trigonal Ir2Ru in P-3m1, No. 164 by PBEsol → electronic density of states near the Fermi level (within about 0.2 eV) 0.891 states/eV per atom, Fermi-surface average of vF 6.530 10⁵ m/s, orientationally averaged unscreened plasma frequency 9.684 eV, bare in-plane plasma frequency ωp,ab 10.08 eV, unscreened plasma frequency along c 8.834 eV, orientation-averaged ρλ product 4.044 10⁻¹⁶ Ω m²